First-principles data

We ran WC on Zn4Se3S (P-43m) (remark: doubtful: it includes the strain energy of another functional's geometry) and found that its ΔE_mix vs. F-43m ZnS and F-43m ZnSe is 7.222 meV per atom. We ran PBE+rVV10L+U on Zn4SeS3 (P-43m) (remark: doubtful: it includes the strain energy of another functional's geometry) and found that its ΔE_mix vs. F-43m ZnS and F-43m ZnSe is 8.571 meV per atom.